When a defect pair of Si-site P and Si-site Sc in 4H-SiC (4H polytype, charge +1, spin 1/2, on the quasi-cubic site of Si and the quasi-cubic site of Si, about C1 symmetry) is calculated with DD-PBE0 on HSE06 geometries, the net spin on all the C atoms is 0.86 electrons, the net spin on all the P atoms is 0.00 electrons, the net spin on all the Sc atoms is 0.10 electrons and the net spin on all the Si atoms is 0.04 electrons.